YTi₂Ga₂ intermetallic in I4/mmm
functional: r2SCAN
ε″ (interband, 0.5 eV): 66
ε″ (interband, 0.75 eV): 42
ε″ (interband, 1 eV): 35
ε″ (interband, 1.25 eV): 20
ε″ (interband, 1.5 eV): 13
ε″ (interband, 2 eV): 12

C₁₂H₂₁NO₂ in P1̄
functional: r²SCAN+rVV10
enthalpy of formation: -0.19 eV/atom